Q: What does binary-encounter-Bethe (BEB) theory on Hartree-Fock orbitals with an ωB97M-V threshold give for gaseous Hf(NMe2)3(O2CH) (name: tris(dimethylamido)(formato)hafnium) (remark: not checked against measurements)?
A: The total electron-impact ionization cross section at 50 eV is 28.7 Å², the total electron-impact ionization cross section at 70 eV is 31.1 Å², the total electron-impact ionization cross section at 100 eV is 30.8 Å², the total electron-impact ionization cross section at 200 eV is 25.0 Å², the total electron-impact ionization cross section at 500 eV is 14.9 Å² and the total electron-impact ionization cross section at 1000 eV is 9.12 Å².

Q: What does binary-encounter-Bethe (BEB) theory on G0W0 levels//ωB97X-D3(BJ) give for gaseous SiMe2(OSiMe3) (name: dimethyl(trimethylsiloxo)silicon) (remark: not checked against measurements)?
A: The total electron-impact ionization cross section at 50 eV is 23.4 Å², the total electron-impact ionization cross section at 70 eV is 24.5 Å², the total electron-impact ionization cross section at 100 eV is 23.5 Å², the total electron-impact ionization cross section at 200 eV is 18.3 Å², the total electron-impact ionization cross section at 500 eV is 10.6 Å² and the total electron-impact ionization cross section at 1000 eV is 6.36 Å².

Q: What does binary-encounter-Bethe (BEB) theory on G0W0 levels//ωB97X-D3(BJ) give for gaseous Mo(C2H4)(CO)5 (name: pentacarbonyl(ethylene)molybdenum) (remark: not checked against measurements)?
A: The total electron-impact ionization cross section at 50 eV is 24.5 Å², the total electron-impact ionization cross section at 70 eV is 26.6 Å², the total electron-impact ionization cross section at 100 eV is 26.5 Å², the total electron-impact ionization cross section at 200 eV is 21.9 Å², the total electron-impact ionization cross section at 500 eV is 13.3 Å² and the total electron-impact ionization cross section at 1000 eV is 8.20 Å².

Task: estimate the binary-encounter-Bethe (BEB) theory on G0W0 levels//ωB97X-D3(BJ) result for gaseous ZrCl2(NEt2) (name: dichloro(diethylamido)zirconium) (remark: not checked against measurements).
Answer: total electron-impact ionization cross section at 50 eV 24.8 Å², total electron-impact ionization cross section at 70 eV 25.9 Å², total electron-impact ionization cross section at 100 eV 25.0 Å², total electron-impact ionization cross section at 200 eV 19.5 Å², total electron-impact ionization cross section at 500 eV 11.3 Å² and total electron-impact ionization cross section at 1000 eV 6.79 Å²

Task: estimate the binary-encounter-Bethe (BEB) theory on G0W0 levels//ωB97X-D3(BJ) result for gaseous C5Me5 (name: pentamethylcyclopentadienyl radical) (remark: not checked against measurements).
Answer: total electron-impact ionization cross section at 50 eV 26.2 Å², total electron-impact ionization cross section at 70 eV 27.4 Å², total electron-impact ionization cross section at 100 eV 26.4 Å², total electron-impact ionization cross section at 200 eV 20.6 Å², total electron-impact ionization cross section at 500 eV 11.9 Å² and total electron-impact ionization cross section at 1000 eV 7.18 Å²

Q: What does binary-encounter-Bethe (BEB) theory on G0W0 levels//ωB97X-D3(BJ) give for gaseous IrCp(PMe3) (name: (cyclopentadienyl)(trimethylphosphine)iridium) (remark: not checked against measurements)?
A: The total electron-impact ionization cross section at 50 eV is 35.2 Å², the total electron-impact ionization cross section at 70 eV is 36.1 Å², the total electron-impact ionization cross section at 100 eV is 34.4 Å², the total electron-impact ionization cross section at 200 eV is 26.6 Å², the total electron-impact ionization cross section at 500 eV is 15.3 Å² and the total electron-impact ionization cross section at 1000 eV is 9.21 Å².

Q: What does binary-encounter-Bethe (BEB) theory on G0W0 levels//ωB97X-D3(BJ) give for gaseous CoCp(CNMe) (name: (cyclopentadienyl)(methyl isocyanide)cobalt) (remark: not checked against measurements)?
A: The total electron-impact ionization cross section at 50 eV is 22.5 Å², the total electron-impact ionization cross section at 70 eV is 24.1 Å², the total electron-impact ionization cross section at 100 eV is 23.9 Å², the total electron-impact ionization cross section at 200 eV is 19.8 Å², the total electron-impact ionization cross section at 500 eV is 12.2 Å² and the total electron-impact ionization cross section at 1000 eV is 7.56 Å².

Q: What does binary-encounter-Bethe (BEB) theory on G0W0 levels//ωB97X-D3(BJ) give for gaseous TaMe4 (name: tetramethyltantalum) (remark: not checked against measurements; a structure keeps a stray imaginary mode)?
A: The total electron-impact ionization cross section at 50 eV is 19.5 Å², the total electron-impact ionization cross section at 70 eV is 20.1 Å², the total electron-impact ionization cross section at 100 eV is 19.1 Å², the total electron-impact ionization cross section at 200 eV is 14.7 Å², the total electron-impact ionization cross section at 500 eV is 8.46 Å² and the total electron-impact ionization cross section at 1000 eV is 5.08 Å².

Q: What does binary-encounter-Bethe (BEB) theory on G0W0 levels//ωB97X-D3(BJ) give for gaseous W(CO)5(NMe3) (name: pentacarbonyl(trimethylamine)tungsten) (remark: not checked against measurements)?
A: The total electron-impact ionization cross section at 50 eV is 30.5 Å², the total electron-impact ionization cross section at 70 eV is 33.0 Å², the total electron-impact ionization cross section at 100 eV is 32.7 Å², the total electron-impact ionization cross section at 200 eV is 26.8 Å², the total electron-impact ionization cross section at 500 eV is 16.2 Å² and the total electron-impact ionization cross section at 1000 eV is 9.94 Å².

Task: estimate the binary-encounter-Bethe (BEB) theory on Hartree-Fock orbitals with an ωB97M-V threshold result for gaseous Mo(NCMe)2 (name: bis(acetonitrile)molybdenum) (remark: not checked against measurements).
Answer: total electron-impact ionization cross section at 50 eV 16.3 Å², total electron-impact ionization cross section at 70 eV 17.3 Å², total electron-impact ionization cross section at 100 eV 17.0 Å² and total electron-impact ionization cross section at 200 eV 13.7 Å²

Q: What does binary-encounter-Bethe (BEB) theory on G0W0 levels//ωB97X-D3(BJ) give for gaseous W(CO)5(PH3) (name: pentacarbonyl(phosphine)tungsten) (remark: not checked against measurements)?
A: The total electron-impact ionization cross section at 50 eV is 24.4 Å², the total electron-impact ionization cross section at 70 eV is 26.2 Å², the total electron-impact ionization cross section at 100 eV is 25.9 Å², the total electron-impact ionization cross section at 200 eV is 21.2 Å², the total electron-impact ionization cross section at 500 eV is 12.8 Å² and the total electron-impact ionization cross section at 1000 eV is 7.85 Å².